Calculated properties

formula	symmetry	system	functional	remark	result	observed
bare W(110) surface	-	1,2-ethanedithiol adsorbed, 1.13 nm² cell	r2SCAN+rVV10	-	E_ads of the molecule (negative = bound) -3.15 eV	-
two-atom system of uncharged Ti and La in free space	-	lowest electronic state found, positive if the La end is positive	scalar-relativistic r2SCAN	-	electric dipole moment μ(r = 0.7 Å) -0.02 D; electric dipole moment μ(r = 0.8 Å) 1.52 D; electric dipole moment μ(r = 0.9 Å) 2.84 D; electric dipole moment μ(r = 1 Å) 3.06 D; electric dipole moment μ(r = 1.1 Å) 3.16 D; electric dipole moment μ(r = 1.2 Å) 1.59 D	-
low-cristobalite SiO2 (101) facet terminated by single silanols at 4.9/nm²	-	Sn atom (in C4H13N2Sn; bonded to H and 2 N, and to O of the surface) of the adsorbed product of the step O-Sn(NMe2)3* → O-SnH(NMe2)2* + MeN=CH2 (earlier: Sn(NMe2)4 binds at O-H and loses NMe2 as HNMe2), coverage 0.61 per nm²	r2SCAN ΔSCF on r2SCAN+rVV10 geometries	not checked against measurements; the product may have lower forms	core-level Sn 3d5/2 binding-energy shift (relative to Sn bonded to 4 N in gaseous Sn(NMe2)4) 1.66 eV; initial-state part of the Sn 3d5/2 shift (relative to Sn bonded to 4 N in gaseous Sn(NMe2)4) 1.98 eV; final-state (screening) part of the Sn 3d5/2 shift (relative to Sn bonded to 4 N in gaseous Sn(NMe2)4) -0.32 eV	-
two-atom system of uncharged P and Ru in free space	-	lowest electronic state found, the interaction energy over the bare nuclei's repulsion	scalar-relativistic r2SCAN	not checked against measurements	ratio of the interatomic potential to the unscreened nuclear Coulomb repulsion at 1.8 Å -0.000439; ratio of the interatomic potential to the unscreened nuclear Coulomb repulsion at 2 Å -0.000694	-
gas-phase dissociation CoCp(CNMe) → CoCp + CNMe	-	CNMe: methyl isocyanide	B2GP-PLYP-D3(BJ)//ωB97X-D3(BJ)	not checked against measurements	bond strength (BDE, 0 K) 2.23 eV	-
a Si dangling bond (backed by one Ge, one O and one Si) near the interface of HfO2/SiO2 on Si0.75Ge0.25(001) strained to Si	-	0.6 Å into the Si0.75Ge0.25 from interface 1, the upper (001) face of Si0.75Ge0.25 against SiO2, total charge 0, reaction: Si-H + NH3 → Si-NH2 + H2	r2SCAN	one path at one site in one model; an end point may not be fully relaxed; not checked against measurements	forward reaction barrier 3.70 eV	-
fluorinated rutile SnO2(110), with 4.7 terminal F and 4.7 bridging F per nm²	-	etch step *SnF + HCl(g) → *SnF-Cl + H (on 1 F) (HCl splitting its H-Cl bond), 1.29 nm² cell	r2SCAN+rVV10	not checked against measurements; other bonds change too; sensitive to the slab's thickness	energy change for the same dissociation on going from isolated reactants to the most stable product identified (whose bonding need not match the equation) 1.01 eV	-
GaAs (F-43m) with Ge replacing 1.56% of the Ga atoms (3.4×10²⁰ cm⁻³)	-	periodic array of neutral dopants, at the undoped r2SCAN lattice, no spin-orbit coupling	r2SCAN	not checked against measurements	band velocity at the Fermi surface normalized to the undoped band's (corrected for the dopant array's band folding) 0.99; Bloch spectral weight of the unfolded band at the Fermi level E_F 97 %; site-projected band weight on Ge (Fermi surface) 7.0 %; contribution of the replaced host atom to the band at the Fermi surface before doping 0.9 %	-
adlayer of atomic N on Mo/N-terminated β-Mo2N(001)	-	1.08 nm² cell	optB88-vdW//rev-vdW-DF2	not checked against measurements	E_f per adsorbate at 0.9 nm⁻² (average, referenced to N2(g)) -1.27 eV; E_f per adsorbate at 5.6 nm⁻² (average, referenced to N2(g)) -1.40 eV; E_f per adsorbate at 11.1 nm⁻² (average, referenced to N2(g)) -0.95 eV; E_f per adsorbate at 12.0 nm⁻² (average, referenced to N2(g)) -0.83 eV; E_f per adsorbate at 13.0 nm⁻² (average, referenced to N2(g)) -0.72 eV; E_f per adsorbate at 14.8 nm⁻² (average, referenced to N2(g)) -0.53 eV	-
In-Ga-Zn oxide (amorphous, 2:2:1 metal atomic ratio)	-	nearest metal to an H on metal at interstitial H (charge -1)	LAK ΔSCF on r2SCAN geometries	not checked against measurements; a learned potential made the glass; without the cell's charged background, about 0.2 eV higher per unit of positive charge; some sites aren't minima in HSE06; some sites include a lasting rearrangement of the glass; most sites probably have a lower form	site-averaged In 3d CLS (15 In sites, site BE minus mean In BE in the defect-free film) -0.19 eV; In 3d CLS (min. of 15 In sites, site BE minus average In BE in the defect-free film) -0.66 eV; In 3d core-level shift (CLS) from the mean In 3d BE of the defect-free film, maximum across the 15 sites that are In 0.45 eV; ΔBE(In 3d) vs. the defect-free film's In mean, avg. of the 5 sites bonded to 4 O + 1 H -0.28 eV; ΔBE(In 3d) vs. the defect-free film's In mean, avg. of the 8 sites bonded to 5 O + 1 H -0.16 eV	-
NaAu2	Fd-3m	-	r2SCAN	-	cell length a 7.849 angstrom	a = 7.79 Å (C15 (Cu2Mg type))
InAs (F-43m) with C on 3.12% of the As sites (5.6×10²⁰ cm⁻³)	-	periodic array of neutral dopants, at the undoped r2SCAN+rVV10 lattice, no spin-orbit coupling	r2SCAN	the same calculation in HSE06 missed its lab check	computed band-gap change ΔE_g for jellium hole doping of the pure host to the same carrier concentration 0.010 eV; absorption-edge upshift ΔE (undoped host + jellium, same hole concentration p) 0.405 eV; conductivity effective mass of the undoped host with an equal hole concentration in jellium 0.476 mₑ; unscreened intraband plasma energy ħω_p of the undoped host cell charged with an equal number of holes in jellium 1.27 eV	-
CO(ads) on (Ni,Si)-terminated NiSi(111) (Si precoverage = 13.0 atoms/nm²)	-	1.16 nm² cell	rev-vdW-DF2	this method missed its lab check on clean surfaces	adsorption energy, with more negative values meaning stronger binding -0.29 eV; change in adsorption energy relative to the clean surface (positive = weaker binding) 0.72 eV	-
amorphous HfO2 surface bearing 6.7 OH groups per nm²	-	reaction MoOF4 → MoOF3* + F*, 1.19 nm² cell	rev-vdW-DF2//r2SCAN+rVV10	not checked against measurements; one patch of a glass that a learned potential made; other bonds change too	reaction energy from the separated reactants to the adsorbed products -1.86 eV	-
gaseous Zn(O2CH)	-	name: (formato)zinc	CCSD(T)//ωB97X-D3(BJ)	not checked against measurements	ionization energy without geometry relaxation 8.46 eV; AIE 8.21 eV; vertical EA 1.51 eV; AEA (anion rearranges) 1.91 eV; VDE (rearranged anion) 2.73 eV	-
surface-hydroxylated (0001) α-Al2O3 (areal density of bridging OH = 15.3 nm⁻²)	-	C atom (in a molecule with no bond to the surface; bonded to 3 H and O) of intact adsorbed MeOH, coverage 0.73 per nm²	r2SCAN ΔSCF on r2SCAN+rVV10 geometries	not checked against measurements	C 1s XPS chemical shift from C bound to 3 H and one O in gaseous methanol -1.44 eV; initial-state part of the C 1s shift (relative to C bonded to 3 H and O in gaseous MeOH) -0.36 eV; final-state (screening) part of the C 1s shift (relative to C bonded to 3 H and O in gaseous MeOH) -1.08 eV	-
In-Ga-Zn oxide (amorphous, 1:3:2 metal atomic ratio)	-	O atom (bonded to 1 In and 2 Ga; 2.65 Å from the defect) at an O vacancy holding two H (charge 0; as two H on metals; the missing O was bonded to 1 In, 1 Ga and 2 Zn; nearest metals Zn at 1.7 Å, Ga at 1.9 Å, Zn at 2.3 Å, In at 2.4 Å and Zn at 3.5 Å)	HSE06 on r2SCAN geometries	such values missed their lab check; a learned potential made the glass	¹⁷O quadrupole coupling C_Q (eQV_zz/h) 5.43 MHz	-
gaseous Ru(CO)3(tBu-dad)⁺	-	doublet, cation of: tricarbonyl(1,4-di-tert-butyl-1,4-diazabutadiene)ruthenium	ωB97X-D3(BJ)	-	net atomic charge of ruthenium in the Hirshfeld scheme 0.34 e; lowest Hirshfeld charge on any carbonyl ligand 0.03 e; highest Hirshfeld charge on any carbonyl ligand 0.05 e; Hirshfeld charge on the 1,4-di-tert-butyl-1,4-diazabutadiene ligand 0.55 e; Hirshfeld spin density on Ru 0.59; minimum Hirshfeld spin population of an individual coordinated CO 0.06	-
clean m-ZrO2(-111)	-	surface Zr atom (bonded to 6 O, and to Cl of the adsorbate; 1.3 Å below the adsorbate-free surface's top heavy atom) beside reacted HCl (split into Cl (on Zr) and H (on O)), coverage 0.75 per nm²	r2SCAN+rVV10	other products may be lower	min. Zr-O bond distance 2.05 angstrom; longest Zr–O bond length 2.25 angstrom; interatomic distance of the Zr-Cl bond (substrate to adsorbate) 2.59 angstrom	-
Cu	Fm-3m, #225	-	RPBE on rescaled r2SCAN geometries	not checked against measurements	bulk Sharvin conductance per unit area in the [100] direction at room temperature 1.05 ×10¹⁵ S/m²	-
H2 on F-precovered Mo(110) (10.7 F/nm²)	-	1.12 nm² cell	r2SCAN+rVV10//rev-vdW-DF2	the same calculation in rev-vdW-DF2 missed its lab check on clean surfaces; an adsorbed state may be short-lived; it may split as it lands; the layer has a lower arrangement that the search missed	change in adsorption energy relative to the clean surface (positive = weaker binding) 0.17 eV	-
two-atom system of uncharged S and Lu in free space	-	lowest electronic state found	scalar-relativistic r2SCAN	-	energy spacing of the two most stable electronic configurations identified at an interatomic distance of 1.1 Å 0.16 eV; energy spacing of the two most stable electronic configurations identified at an interatomic distance of 1.2 Å 0.34 eV; energy spacing of the two most stable electronic configurations identified at an interatomic distance of 1.3 Å 0.28 eV; energy spacing of the two most stable electronic configurations identified at an interatomic distance of 1.4 Å 0.76 eV	-
short-circuited Al(111)/ZrO2(001)/Al(111) capacitor with a polar Pca2_1 film	-	8 cation planes thick, fcc Al strained to fit the film, abrupt single-domain model, polarization counted from cubic fluorite	PBEsol on r2SCAN+rVV10 geometries	the same calculation in HSE06 missed its lab check; the electrode is strained by up to 6.5%	electron barrier height for polarization directed away from the interface 1.15 eV; Schottky barrier for electrons Φ_Bn (P toward the contact) 1.22 eV; hole Schottky barrier height with polarization pointing away from the interface 2.65 eV; hole barrier height for polarization directed toward the interface 2.59 eV	-
Cd-substituted m-phase Hf0.5Zr0.5O2 (P21/c) with a Cd cation fraction of 9.38% and a compensating O-vacancy fraction of 4.69%	-	stress-free, one quasi-random Zr15Hf14Cd3O61 cell	r2SCAN+rVV10	-	ECN(O) 3.4; average bond length of O 2.133 angstrom	-
gaseous P(SiH3)	-	name: (silyl)phosphorus	ωB97M-V//ωB97X-D3(BJ)	-	P 3p contribution to the orbital occupied by the extra electron at the optimized anion geometry 88 %; H 1s contribution to the orbital occupied by the extra electron at the optimized anion geometry 8 %; RMS orbital radius of the additional electron in the relaxed negative ion 1.8 angstrom	-
the aqueous cleavage of the Nb-N bond of NbO(OH)2-NHNbO(OH)2 (a cluster model of the oxidised surface of a nitride of Nb) by F⁻	-	3 further explicit waters, etchant at 1 mol/L, a path on which the metal first binds the new group	LC-ωPBE-D3(BJ)/SMD//B3LYP-D4	this method missed its lab check; the vibrations don't confirm a saddle; the metal has fewer neighbors than in many solids, so may react far more easily than its film; the metal may hold too few waters; ωB97M-V's barriers on metals are below measured ones; forms with a further bridge, which can be much lower, were left out	ΔG‡ at 25 °C (maximum rise in G from the reactants or any prior minimum) 53.5 kJ/mol; log10(k_Eyring/s⁻¹) per bond at 25 °C with 1 mol/L etchant 3.4	-
gaseous Ta(OEt)2	-	name: diethoxotantalum	B2GP-PLYP-D3(BJ)//ωB97X-D3(BJ)	not checked against measurements; a ground state's spin is unsure; spin-contaminated	vertical EA 0.11 eV; electron affinity (adiabatic) 0.22 eV; VDE (anion) 0.40 eV	-
single Cu adatom at a densely packed step edge of Ir(100)	-	-	transition-state theory on PBEsol with r2SCAN+rVV10's prefactor	the same calculation in r2SCAN+rVV10 missed its lab check on barriers	hopping rate per path for step descent at 25 °C 0.00028 s⁻¹; hopping rate per path for step descent at 100 °C 0.49 s⁻¹; hopping rate per path for step descent at 250 °C 2400 s⁻¹; hopping rate per path for step descent at 400 °C 270000 s⁻¹	-
amorphous InGaZnO4 (cooled at 270 K/ps)	-	O vacancy holding one H (charge 0; as H on metal; the missing O was bonded to 1 In, 1 Ga and 2 Zn; nearest metals Zn at 1.7 Å, In at 2.1 Å, Ga at 2.3 Å, Zn at 2.4 Å and In at 3.4 Å)	HSE06	not checked against measurements; a learned potential made the glass; it may ionize in a larger cell	excess energy over the mean of the next higher and next lower charge states (positive means never the ground state) 0.76 eV	-
two-atom system of uncharged Xe and Ba in free space	-	lowest electronic state found, classical scattering by the repulsive part of the potential, by centre-of-mass energy	scalar-relativistic PBE0	not checked against measurements	σ_m at 100 eV 7.08 Å²; σ_m at 300 eV 4.19 Å²; σ_m at 1000 eV 2.21 Å²; σ_m at 3000 eV 1.16 Å²	-
fcc Cu(111) / 4 atomic planes of Mo2N (fcc metal with ordered N in half of its octahedral holes)(001) / fcc Cu(111) junction	-	listed from the bottom up, matched at 10:3:10 surface cells, strained by up to 2%, each crystal's close-packed rows turned from the last one's by 14° then 14°, the two leads twinned	PBEsol + Landauer transport	the same calculation in r2SCAN missed its lab check on sharp joins of pure metals; an idealized interface	RA product 2.43 fΩ m²; average electron reflection coefficient 73.0 %; specific Landauer conductance (per unit area) 0.3001 ×10¹⁵ S/m²	-
aqueous GaF2(H2O)-OGa(OH)2(H2O) + HCl reaction (Ga–O cleavage, Ga2O3 cluster model)	-	3 further explicit waters, etchant at 1 mol/L, its parts already together, a path on which the metal first binds the new group	PBE0-D3(BJ)/SMD//B3LYP-D4	this method missed its lab check; the metal has fewer neighbors than in many solids, so may react far more easily than its film; the metal may hold too few waters; ωB97M-V's barriers on metals are below measured ones; forms with a further bridge, which can be much lower, were left out	ΔG‡ at 25 °C (maximum rise in G from the reactants or any prior minimum) 40.9 kJ/mol; log₁₀(k_TST/s⁻¹) per bond (25 °C, [preassociated etchant] = 1 M) 5.6	-